{"formula": "subsurface H interstitial in Ir(100)", "case": "areal hydrogen concentration 1.7 nm⁻², lowest-energy configuration with the atom in the first 2.15 Å below the surface", "xc": "r²SCAN+rVV10 on rescaled rev-vdW-DF2 geometries", "remark": "the same calculation in rev-vdW-DF2 missed its lab check on pure metals; the real surface reconstructs, unlike this one; reference state: not fully relaxed", "energy with respect to surface-adsorbed H [eV]": 1.86}
{"formula": "subsurface H interstitial in Cu(111)", "case": "8 H adatoms per cell (15.8 nm⁻²), the most weakly bound one moved to its preferred site between 2.15 and 4.3 Å deep while the rest remain adsorbed", "xc": "rev-vdW-DF2", "remark": "this method missed its lab check on pure metals", "energy with respect to surface-adsorbed H [eV]": 0.39}
{"formula": "subsurface H interstitial in Ru(0001)", "case": "9 H adatoms per cell (15.7 nm⁻²), the most weakly bound one moved to its preferred site between 2.15 and 4.3 Å deep while the rest remain adsorbed", "xc": "RPBE on rescaled rev-vdW-DF2 geometries", "remark": "the same calculation in rev-vdW-DF2 missed its lab check on pure metals", "energy with respect to surface-adsorbed H [eV]": 0.80}
{"formula": "subsurface H interstitial in Mo(110)", "case": "weakest-bound of 6 H_ads per cell (10.7 nm⁻²) taken to its lowest-energy H_sub site ≤ 2.15 Å deep, the rest remaining H_ads", "xc": "rev-vdW-DF2", "remark": "this method missed its lab check on pure metals", "energy with respect to surface-adsorbed H [eV]": 1.05}
{"formula": "subsurface interstitial H under the Rh(111) surface", "case": "the most weakly bound atom of an adsorbed layer of 10.6 H atoms/nm² (6 per cell), with the others left on the surface, most stable site up to 2.15 Å deep", "xc": "r²SCAN+rVV10 on rescaled rev-vdW-DF2 geometries", "remark": "the same calculation in rev-vdW-DF2 missed its lab check on pure metals; the slab may have a lower magnetic state", "energy with respect to surface-adsorbed H [eV]": 0.73}